{"compound": "bare CoSi2(111), ending in a Si-Co-Si trilayer", "system": "P atom (bonded to 3 Cl, and to Co of the surface) of intact adsorbed PCl3, coverage 0.91 per nm²", "method": "RPBE ΔSCF on r²SCAN+rVV10 geometries", "remark": "not checked against measurements; at best metastable, as a reacted form is lower", "work-function-corrected P 2p3/2 binding energy shift vs. P with 3 bonded Cl neighbours in PCl3 vapour (Φ of the adsorbate-free surface added) [eV]": -2.43}